cubic Rh (space group Fm-3m, No. 225), suspended (100)-oriented film, 0.76 nm in thickness,, 4 atomic layers, 300 K, current along [011], by projection on atomic spheres; DFT-r2SCAN (remark: magnetic here, unlike the bulk, perhaps spuriously; functionals differ widely on its moments); ballistic conductance projected onto layer 1 from the top, normalized to the total: 26.7 %; ballistic conductance projected onto layer 2 from the top, normalized to the total: 23.3 %